Computed values

bare MgO(100), surface O atom (bonded to H and 5 Mg; donating 2 H bonds to O; level with the adsorbate-free surface's top heavy atom) beside reacted hexafluoroacetylacetone (enol) (split into C5HF6O2 (on Mg) and H (on O)), coverage 0.71 per nm² / r²SCAN+rVV10 (remark: other products may be lower) / length of the O–H bond: 0.98 Å / shortest O–Mg bond length: 2.19 Å / max. O-Mg bond distance: 2.25 Å / shortest H···O distance as hydrogen-bond donor: 1.95 Å
fluorine-doped silicate glass (SiOF) with 7 at% F (Si36F8O68 supercell), reaction Si-O + H2S → Si-SH + H-O of one molecule with one Si-O bond, attack on Si bonded to 4 O, cleaving one typical 1.61 Å bond to O that bridges 2 Si at 168° / PBE0-D3(BJ) on r²SCAN+rVV10 geometries (remark: not checked against measurements; the glass is a bond-switching model) / reactant complex energy with respect to the isolated molecule and the empty glass: 0.20 eV